bare tetragonal SrTiO3(001), TiO2-ended, ordered monolayer of the phosphonic acid C12H27O3P (R-PO(OH)2 → RPO3H* + H*, R = dodecyl, H* on a surface anion); BEEF-vdW on rev-vdW-DF2 geometries (remark: this kind of calculation missed its lab check; at one density or more, a proton has passed between the heads, so the equation gives their average form); grafting density σ with minimum energy per molecule (σ = 2.2, 3.3 or 4.95) 3.30 molecules/nm²